Simulation summary

transition-state theory with Eckart tunneling on ωB97M-V//ωB97X-D3(BJ) predicts that the gas-phase oxidative addition NiCl2 + H2O → NiH(OH)Cl2 (remark: this method missed its lab check on rates; needs a change of spin, so may be far slower; may be far slower at low pressure; a path in another spin may be far faster) has a log10 of the reactive fraction of collisions (spin-triplet route, 100 °C, infinite-pressure limit) of -46.1, a log10 of the reactive fraction of collisions (spin-triplet route, 200 °C, infinite-pressure limit) of -36.8, a log10 of the reactive fraction of collisions (spin-triplet route, 300 °C, infinite-pressure limit) of -30.7 and a log10 of the reactive fraction of collisions (spin-triplet route, 400 °C, infinite-pressure limit) of -26.4.
transition-state theory on optB88-vdW//r2SCAN+rVV10 predicts that the reaction Mo(NtBu)2(NMe2)2 → Mo(NtBu)2(NMe2)* + NMe2* (Mo(NtBu)2(NMe2)2 = bis(tert-butylimido)bis(dimethylamido)molybdenum) at a full inhibitor layer of butanal (bound by butanal → C4H7O* + ½ H2; 5.6 per nm²) on clean TiN(100) (1.78 nm² cell, gas at 10 Pa) (remark: not checked against measurements; from a constrained structure, not a true saddle; the inhibitors move aside, over an unknown barrier; with estimated vibrations) has a log10 of the reaction probability at 250 °C of -46.5.
transition-state theory on rev-vdW-DF2//r2SCAN+rVV10 gives the reaction O-H* + Hf(OiPr)4 → O-Hf(OiPr)3* + iPrOH (Hf(OiPr)4 = tetraisopropoxohafnium) on amorphous TiO2 with 4.1 OH per nm² (1.46 nm² cell, gas at 10 Pa) (remark: this method missed its lab check on sticking probabilities; no saddle was found; one patch of a glass that a learned potential made; the path is probably at a poor site) a log10 of the reaction probability at 250 °C of 0.0.
transition-state theory with Eckart tunneling on ωB97M-V//ωB97X-D3(BJ) predicts that the reaction of SnCl2 with SiH4 to form Sn(SiH3)Cl and HCl in the gas phase (remark: not checked against measurements) has a log10 per-collision reaction probability (HPL, 100 °C) of -23.7, a log10 per-collision reaction probability (HPL, 200 °C) of -19.4, a log10 per-collision reaction probability (HPL, 300 °C) of -16.5 and a log10 per-collision reaction probability (HPL, 400 °C) of -14.5.
transition-state theory with Eckart tunneling on ωB97M-V//ωB97X-D3(BJ) predicts that gas-phase ligand exchange between SiHCl3 and BCl3 to form SiCl4 and BHCl2 (remark: not checked against measurements) has a log10 per-collision reaction probability (HPL, 100 °C) of -21.8, a log10 per-collision reaction probability (HPL, 200 °C) of -18.3, a log10 per-collision reaction probability (HPL, 300 °C) of -16.0 and a log10 per-collision reaction probability (HPL, 400 °C) of -14.4.
transition-state theory on ωB97M-V//r2SCAN+rVV10 gives the reaction Ru(PhEt)(Et-chd) → Ru(PhEt)* + Et-chd (Ru(PhEt)(Et-chd) = (1-ethyl-1,4-cyclohexadiene)(ethylbenzene)ruthenium) at a full inhibitor layer of (dimethylamino)trimethylsilane (bound by SiMe3(NMe2) + H* → SiC3H9* + C2H7N; 2.8 per nm²) on a-SiO2 slab with 4.1 surface OH per nm² (1.45 nm² cell, gas at 10 Pa) (remark: not checked against measurements; a higher saddle may lie on the way; from a constrained structure, not a true saddle; one patch of a glass that a learned potential made; the constraint may raise the top; the slab has a lower form; the top is only rough; with estimated vibrations) a log10 of the reaction probability at 250 °C of -35.3.
transition-state theory on optB88-vdW//r2SCAN+rVV10 gives the reaction O-H* + MoO2Cl2 → O-MoO2Cl* + HCl at a full inhibitor layer of trimethoxy(propyl)silane (bound by Si(nPr)(OMe)3 + H* → SiC5H13O2* + CH4O; 2.3 per nm²) on hydroxylated monoclinic ZrO2(-111), with 4.5 bridging OH per nm² (1.33 nm² cell, gas at 10 Pa) (remark: not checked against measurements; no saddle was found; the products lie above the transition state; with estimated vibrations) a log10 of the reaction probability at 400 °C of -10.2.
transition-state theory on optB88-vdW//r2SCAN+rVV10 predicts that the reaction SiH(NMe2)3 → Si(NMe2)3* + H* (SiH(NMe2)3 = tris(dimethylamino)silane) at a full inhibitor layer of aniline (bound by aniline → C6H6N* + ½ H2; 1.9 per nm²), less one molecule per cell, on bare Ru(0001) (1.57 nm² cell, gas at 10 Pa) (remark: not checked against measurements; an upper limit; with estimated vibrations) has a log10 of the reaction probability at 250 °C of 0.0.
transition-state theory with Eckart tunneling on ωB97M-V//ωB97X-D3(BJ) gives the gas-phase ligand exchange Rh(CH2CHCH2)(CO)2 + AlH3 → RhH(CO)2 + AlH2(CH2CHCH2) (remark: not checked against measurements; in ωB97M-V at 300 °C it's limited by the products' separation, so only an upper bound; overstated, as the saddle lies below the reactants) a log10 per-collision reaction probability (HPL, 100 °C) of -9.8, a log10 per-collision reaction probability (HPL, 200 °C) of -7.2, a log10 per-collision reaction probability (HPL, 300 °C) of -5.5 and a log10 per-collision reaction probability (HPL, 400 °C) of -4.3.
transition-state theory with Eckart tunneling on ωB97M-V//ωB97X-D3(BJ) gives the gas-phase reaction HfCpCl3 + Si(OH)(NH2)3 → Hf(OSi(NH2)3)Cl3 + CpH (second reactant: a molecular model of a silanol on nitride; surface modeled: silicon nitride) (remark: not checked against measurements; another of the model's groups binds in the highest saddle, which may lie too low) a log10 per-collision reaction probability (HPL, 100 °C) of -10.1, a log10 per-collision reaction probability (HPL, 200 °C) of -9.8, a log10 per-collision reaction probability (HPL, 300 °C) of -9.5 and a log10 per-collision reaction probability (HPL, 400 °C) of -9.3.
transition-state theory on HSE06-D3(BJ)//r2SCAN+rVV10 gives the reaction O-H* + Zr(NMe2)4 → O-Zr(NMe2)3* + HNMe2 (Zr(NMe2)4 = tetrakis(dimethylamido)zirconium) on a-HfO2 slab with 6.7 surface OH per nm² (1.19 nm² cell, gas at 10 Pa) (remark: r2SCAN+rVV10 missed its lab check on sticking probabilities; an upper limit; no saddle was found; one patch of a glass that a learned potential made; with estimated vibrations) a log10 of the reaction probability at 250 °C of 0.0.
transition-state theory with Eckart tunneling on ωB97M-V//ωB97X-D3(BJ) gives the reaction of SiH2Cl2 with SiHCl3 to form SiH2ClSiCl3 and HCl in the gas phase (remark: not checked against measurements) a log10 per-collision reaction probability (HPL, 100 °C) of -41.8, a log10 per-collision reaction probability (HPL, 200 °C) of -34.1, a log10 per-collision reaction probability (HPL, 300 °C) of -29.0 and a log10 per-collision reaction probability (HPL, 400 °C) of -25.4.
transition-state theory with Eckart tunneling on ωB97M-V//ωB97X-D3(BJ) (ωB97X-V for some structures) predicts that the gas-phase addition of NH3 to MoOF4 to form Mo(NH2)(OH)F4 (remark: not checked against measurements; may be far slower at low pressure) has a log10 per-collision reaction probability (HPL, 100 °C) of -24.9, a log10 per-collision reaction probability (HPL, 200 °C) of -20.6, a log10 per-collision reaction probability (HPL, 300 °C) of -17.7 and a log10 per-collision reaction probability (HPL, 400 °C) of -15.7.
transition-state theory with Eckart tunneling on ωB97M-V//ωB97X-D3(BJ) predicts that the gas-phase reaction Hf(CH3)2Cp2 + SiF(OSiH3)3 → Hf(CH3)Cp2F + Si(CH3)(OSiH3)3 (second reactant: a molecular model of a fluoride; surface modeled: silica) (remark: not checked against measurements) has a log10 per-collision reaction probability (HPL, 100 °C) of -18.8, a log10 per-collision reaction probability (HPL, 200 °C) of -16.5, a log10 per-collision reaction probability (HPL, 300 °C) of -15.0 and a log10 per-collision reaction probability (HPL, 400 °C) of -13.9.
transition-state theory on HSE06-D3(BJ)//r2SCAN+rVV10 gives the reaction [C5H7O2]* + Mo(NtBu)2(NMe2)2 → NMe2* + [C5H7O2]Mo(NtBu)2(NMe2) (Mo(NtBu)2(NMe2)2 = bis(tert-butylimido)bis(dimethylamido)molybdenum) at a full inhibitor layer of acetylacetone (enol) (bound by Hacac + NH2* → C5H7O2* + NH3; 3.4 per nm²) on non-crystalline Si3N4 with 4.3 surface NH2 and 4.3 surface NH per square nanometer (1.16 nm² cell, gas at 10 Pa) (remark: not checked against measurements; from a constrained structure, not a true saddle; its edge-sharing tetrahedra may be unusually reactive; one patch of a glass that a learned potential made; the slab has a lower form; with estimated vibrations) a log10 of the reaction probability at 250 °C of -58.5.
transition-state theory with Eckart tunneling on ωB97M-V//ωB97X-D3(BJ) gives the gas-phase reaction MoCl5 + SiH(OSiH3)3 → Mo(Si(OSiH3)3)Cl4 + HCl (second reactant: a molecular model of a hydride; surface modeled: silica) (remark: not checked against measurements; another of the model's groups binds in the highest saddle, which may lie too low) a log10 per-collision reaction probability (HPL, 100 °C) of -15.3, a log10 per-collision reaction probability (HPL, 200 °C) of -13.5, a log10 per-collision reaction probability (HPL, 300 °C) of -12.2 and a log10 per-collision reaction probability (HPL, 400 °C) of -11.3.
transition-state theory with Eckart tunneling on ωB97M-V//ωB97X-D3(BJ) predicts that the homogeneous gas reaction in which Ir(CH2CHCH2)(CO)2 oxidatively adds SiH2Cl2 to afford IrH(CH2CHCH2)(SiHCl2)(CO)2 (remark: this method missed its lab check on rates; overstated, as the saddle lies below the reactants; may be far slower at low pressure) has a log10 per-collision reaction probability (HPL, 100 °C) of -5.3, a log10 per-collision reaction probability (HPL, 200 °C) of -5.4, a log10 per-collision reaction probability (HPL, 300 °C) of -5.5 and a log10 per-collision reaction probability (HPL, 400 °C) of -5.6.
transition-state theory with Eckart tunneling on ωB97M-V//ωB97X-D3(BJ) gives gas-phase abstraction from Zn(CH3)2 by CH3 to form Zn(CH2)(CH3) and CH4 a log10 per-collision reaction probability (HPL, 100 °C) of -9.6, a log10 per-collision reaction probability (HPL, 200 °C) of -8.4, a log10 per-collision reaction probability (HPL, 300 °C) of -7.5 and a log10 per-collision reaction probability (HPL, 400 °C) of -6.9.
transition-state theory with Eckart tunneling on ωB97M-V//ωB97X-D3(BJ) gives the gas-phase reaction Al(CH3CH(CH3)O)(CH3)2 + cyclo[OSiH2OSiH2OSiH2] → Al(OSiH2OSiH2OSiH2CH3)(CH3CH(CH3)O)(CH3) (second reactant: a molecular model of a siloxane ring of three Si; surface modeled: silica) (remark: not checked against measurements) a log10 per-collision reaction probability (HPL, 100 °C) of -11.6, a log10 per-collision reaction probability (HPL, 200 °C) of -10.7, a log10 per-collision reaction probability (HPL, 300 °C) of -10.1 and a log10 per-collision reaction probability (HPL, 400 °C) of -9.6.
transition-state theory with Eckart tunneling on ωB97M-V//ωB97X-D3(BJ) gives the gas-phase ligand exchange Mo(CH2CHCH2)Cp(CO)2 + AlCl3 → MoCpCl(CO)2 + Al(CH2CHCH2)Cl2 (remark: not checked against measurements; in ωB97M-V at 300 °C it's limited by the products' separation, so only an upper bound) a log10 per-collision reaction probability (HPL, 100 °C) of -18.4, a log10 per-collision reaction probability (HPL, 200 °C) of -14.1, a log10 per-collision reaction probability (HPL, 300 °C) of -11.2 and a log10 per-collision reaction probability (HPL, 400 °C) of -9.3.
transition-state theory on r2SCAN+rVV10 predicts that the reaction MoCl5 → MoCl4* + Cl* at a full inhibitor layer of butyl(dimethylamino)dimethylsilane (bound by SiMe2(nBu)(NMe2) → SiC8H20N* + ½ H2; 2.0 per nm²) on bare Mo(110) (1.54 nm² cell, gas at 10 Pa) (remark: not checked against measurements; an upper limit; the inhibitors move aside, over an unknown barrier; with estimated vibrations) has a log10 of the reaction probability at 400 °C of 0.0.
transition-state theory with Eckart tunneling on ωB97M-V//ωB97X-D3(BJ) gives the reaction of MoO2Cl2 with HCOOH to form MoO2(HCOO)Cl and HCl in the gas phase (remark: this method missed its lab check on rates) a log10 per-collision reaction probability (HPL, 100 °C) of -9.1, a log10 per-collision reaction probability (HPL, 200 °C) of -8.4, a log10 per-collision reaction probability (HPL, 300 °C) of -7.8 and a log10 per-collision reaction probability (HPL, 400 °C) of -7.4.
transition-state theory with Eckart tunneling on ωB97M-V//ωB97X-D3(BJ) predicts that the gas-phase ligand exchange Ru(C2H5)Cp(CO)2 + Al(CH3)2Cl → RuCpCl(CO)2 + Al(C2H5)(CH3)2 (remark: not checked against measurements) has a log10 per-collision reaction probability (HPL, 100 °C) of -22.2, a log10 per-collision reaction probability (HPL, 200 °C) of -18.9, a log10 per-collision reaction probability (HPL, 300 °C) of -16.7 and a log10 per-collision reaction probability (HPL, 400 °C) of -15.1.
transition-state theory with Eckart tunneling on ωB97M-V//ωB97X-D3(BJ) gives the gas-phase reaction SiCl3(CH2CH2CH3) + Si(OSiH3)3 → SiCl2(CH2CH2CH3) + SiCl(OSiH3)3 (second reactant: a molecular model of an E′ centre, which is a threefold Si with an unpaired electron; surface modeled: silica) (remark: not checked against measurements) a log10 per-collision reaction probability (HPL, 100 °C) of -15.0, a log10 per-collision reaction probability (HPL, 200 °C) of -13.4, a log10 per-collision reaction probability (HPL, 300 °C) of -12.3 and a log10 per-collision reaction probability (HPL, 400 °C) of -11.6.
transition-state theory with Eckart tunneling on ωB97M-V//ωB97X-D3(BJ) gives the gas-phase ligand exchange TiBr4 + SiH2Cl2 → TiBr3Cl + SiH2BrCl (remark: not checked against measurements) a log10 per-collision reaction probability (HPL, 100 °C) of -20.0, a log10 per-collision reaction probability (HPL, 200 °C) of -16.9, a log10 per-collision reaction probability (HPL, 300 °C) of -14.8 and a log10 per-collision reaction probability (HPL, 400 °C) of -13.3.
transition-state theory with Eckart tunneling on ωB97M-V//ωB97X-D3(BJ) gives the gas-phase oxidative addition RhCl(PF3) + SiH2Cl2 → Rh(SiH2Cl)Cl2(PF3) (remark: this method missed its lab check on rates; in ωB97M-V at 300 °C it's limited by collisions, so only an upper bound; needs a change of spin, so may be far slower; overstated, as the saddle lies below the reactants; may be far slower at low pressure) a high-pressure-limit log₁₀(reaction efficiency per collision) on the singlet PES at 100 °C of 0.0, a high-pressure-limit log₁₀(reaction efficiency per collision) on the singlet PES at 200 °C of 0.0, a high-pressure-limit log₁₀(reaction efficiency per collision) on the singlet PES at 300 °C of -0.2 and a high-pressure-limit log₁₀(reaction efficiency per collision) on the singlet PES at 400 °C of -0.9.
transition-state theory with Eckart tunneling on ωB97M-V//ωB97X-D3(BJ) gives the gas-phase reaction Hf(CH3)2Cp2 + SiCl(OSiH3)3 → Hf(CH3)Cp2Cl + Si(CH3)(OSiH3)3 (second reactant: a molecular model of a chloride; surface modeled: silica) (remark: not checked against measurements; part of the path wasn't followed, so the barrier may be higher) a log10 per-collision reaction probability (HPL, 100 °C) of -24.7, a log10 per-collision reaction probability (HPL, 200 °C) of -21.3, a log10 per-collision reaction probability (HPL, 300 °C) of -19.1 and a log10 per-collision reaction probability (HPL, 400 °C) of -17.6.
transition-state theory on rev-vdW-DF2//r2SCAN+rVV10 predicts that the reaction Ru(chd)(CO)3 → C9H7O3Ru* + H* (by C-H scission; Ru(chd)(CO)3 = tricarbonyl(1,3-cyclohexadiene)ruthenium) on bare C54-TiSi2(001) (1.57 nm² cell, gas at 10 Pa) (remark: this method missed its lab check on sticking probabilities; the slab has a lower form; with estimated vibrations) has a log10 of the reaction probability at 250 °C of 0.0.
transition-state theory with Eckart tunneling on ωB97M-V//ωB97X-D3(BJ) predicts that the gas-phase oxidative addition RuCl4 + H2 → RuH2Cl4 (remark: this method missed its lab check on rates; a ground state's spin is unsure; spin-contaminated; part of the path wasn't followed, so the barrier may be higher; a far lower saddle may exist; may be far slower at low pressure) has a log10 per-collision reaction probability (HPL, 100 °C) of -19.5, a log10 per-collision reaction probability (HPL, 200 °C) of -15.9, a log10 per-collision reaction probability (HPL, 300 °C) of -13.6 and a log10 per-collision reaction probability (HPL, 400 °C) of -11.9.
transition-state theory with Eckart tunneling on ωB97M-V//ωB97X-D3(BJ) predicts that the gas-phase reaction Si(CH3)3(N(CH3)2) + SiH3NHSiH3 → Si(CH3)3(N(SiH3)2) + HN(CH3)2 (second reactant: a molecular model of an imide bridge; surface modeled: silicon nitride) (remark: not checked against measurements) has a log10 per-collision reaction probability (HPL, 100 °C) of -22.4, a log10 per-collision reaction probability (HPL, 200 °C) of -19.3, a log10 per-collision reaction probability (HPL, 300 °C) of -17.3 and a log10 per-collision reaction probability (HPL, 400 °C) of -15.8.
transition-state theory with Eckart tunneling on ωB97M-V//ωB97X-D3(BJ) gives the gas-phase reaction MoF6 + Si(CH3)(OSiH3)3 → Mo(CH3)F5 + SiF(OSiH3)3 (second reactant: a molecular model of a methyl; surface modeled: a low-k organosilicate) (remark: not checked against measurements) a log10 per-collision reaction probability (HPL, 100 °C) of -33.9, a log10 per-collision reaction probability (HPL, 200 °C) of -28.2, a log10 per-collision reaction probability (HPL, 300 °C) of -24.4 and a log10 per-collision reaction probability (HPL, 400 °C) of -21.8.
transition-state theory with Eckart tunneling on ωB97M-V//ωB97X-D3(BJ) predicts that the gas-phase reaction WF6 + SiH(NH2)3 → WHF5 + SiF(NH2)3 (second reactant: a molecular model of a hydride on nitride; surface modeled: silicon nitride) (remark: not checked against measurements; part of the path wasn't followed, so the barrier may be higher) has a log10 per-collision reaction probability (HPL, 100 °C) of -12.6, a log10 per-collision reaction probability (HPL, 200 °C) of -11.1, a log10 per-collision reaction probability (HPL, 300 °C) of -10.2 and a log10 per-collision reaction probability (HPL, 400 °C) of -9.5.